Formula, Space group, System, Method, Remark, Result
CO₂ phase III, -, under 2 GPa pressure, LMBJ, -, reciprocal of the direction-averaged inverse hole effective mass 3.443 m_0
CsTaH₆, "R3̄, no. 148", -, GGA-PBEsol, -, reciprocal of the direction-averaged inverse hole effective mass 1.244 m_0
ordered NaTaSe₁.₅S₀.₅, "P3m1, no. 156", biaxially strained by -1% in the (0001) plane, r²SCAN, -, reciprocal of the direction-averaged inverse hole effective mass 0.674 m_0; strain-induced change in total energy 2.393 meV/atom; avg. in-plane stress (+ = tension) -1.896 GPa
B2PAs, R3m, -1.2% biaxial strain in the (10-10) plane, GFN1-xTB (tight binding), -, reciprocal of the direction-averaged inverse hole effective mass 0.224 m_0; strain-induced change in total energy 4.449 meV/atom; avg. in-plane stress (+ = tension) -4.847 GPa
C₄F₆, "R3̄m, no. 166", under 1.5 GPa pressure, rVV10, doubtful, reciprocal of the direction-averaged inverse hole effective mass 7.534 m_0
C₅Cl₃MnO₅Sn, "P2₁/c, no. 14", biaxially strained by +1% in the (001) plane, r²SCAN, doubtful, reciprocal of the direction-averaged inverse hole effective mass 9.196 m_0
HfSnS4, P-3m1, -, r2SCAN+rVV10, doubtful, reciprocal of the direction-averaged inverse hole effective mass 2.475 m_0
MgCu₂SiSe₄, "Pmn2₁, no. 31", uniaxial [010] strain of -1%, r²SCAN, -, reciprocal of the direction-averaged inverse hole effective mass 0.527 m_0; strain-induced change in total energy 0.483 meV/atom; tension-positive uniaxial stress -0.672 GPa
AsS₂, "C2/m, no. 12", "+2% strain along the [010] axis, no transverse cell relaxation", optPBE-vdW, -, reciprocal of the direction-averaged inverse hole effective mass 0.455 m_0; strain-induced change in total energy 2.209 meV/atom; tension-positive uniaxial stress 1.481 GPa
C4H8N2O3, P21, -, vdW-DF3-opt1, -, reciprocal of the direction-averaged inverse hole effective mass 2.440 m_0
C8H9NOS, P-1, at 1.5 GPa, r2SCAN+D3(BJ), -, reciprocal of the direction-averaged inverse hole effective mass 2.269 m_0
InSiTe₃, -, ultrathin sheet, r²SCAN, -, reciprocal of the direction-averaged inverse hole effective mass 0.349 m_0
ScInC₃N₆, "Cm, no. 8", -, r²SCAN, doubtful, reciprocal of the direction-averaged inverse hole effective mass 1.389 m_0
C₁₀H₁₄N₄NiO₁₀, "P1̄, no. 2", under 6 GPa pressure, HSEsol, doubtful, reciprocal of the direction-averaged inverse hole effective mass 4.254 m_0
MgHgZnS₃, "P3m1, no. 156", -, mBJ, -, reciprocal of the direction-averaged inverse hole effective mass 0.670 m_0
Hg2Mg3S4Se, R3m, +1.5% shear strain between [11-20] and [0001], r²SCAN, -, reciprocal of the direction-averaged inverse hole effective mass 0.361 m_0; strain-induced change in total energy 0.264 meV/atom; shearing stress 0.231 GPa